Formula	Symmetry	Functional	Result
tetragonal ordered RuIn0.2Al0.8	P4/mmm, No. 123	DFT-PBEsol	cell volume per atom 13.8 A^3/atom
orthorhombic AuCu2Ni3Sn2	Amm2, No. 38	optPBE-vdW	DOS within ~0.2 eV of E_F 0.552 states/eV per atom